DFT results

CaI₂/CdPSe₃ bilayer
functional: r2SCAN+rVV10
E_bind: 9.47 meV/Å^2
interlayer distance: 3.71 Å
interfacial dipole: -0.0335 eV

PtS₂/Mo₀.₂₅W₀.₇₅S₂ bilayer
functional: r2SCAN+rVV10
E_bind: 16.1 meV/Å^2
interlayer distance: 3.41 Å
interfacial dipole: 0.0182 eV